First-principles data

| compound | space group | theory | DOS within ~0.2 eV of E_F [states/eV per atom] | mean Fermi speed [10⁵ m/s] |
|---|---|---|---|---|
| orthorhombic InBAsSb | Pmm2, No. 25 | DFT (r2SCAN) | 0.429 | 6.612 |